DFT results

Compound & Symmetry & Case & Theory & Result \\
\hline
(001)-oriented Cu$_{2}$Fe$_{2}$Ge$_{4}$O$_{13}$ surface & P2$_{1}$/m & terminated by 2 O over Ge & r2SCAN+U & E$_{SS}$ − E$_{V}$ (filled surface states) 0.38 eV; energy of the lowest unoccupied surface state below the CBM 0.39 eV; isotropic surface stress f (tensile positive) -2.1 N/m \\
BaBi$_{2}$O$_{4}$ & C2/m & Ni on the Bi site, on the 4i (0.43, 0, 0.74) site & r2SCAN+rVV10 with HSE06 band edges & trap level E$_{t}$ − E$_{v}$ (+/0) 0.94 eV; trap depth E$_{c}$ − E$_{t}$ (+/0) 2.77 eV; trap level E$_{t}$ − E$_{v}$ (0/-) 2.02 eV; trap depth E$_{c}$ − E$_{t}$ (0/-) 1.70 eV \\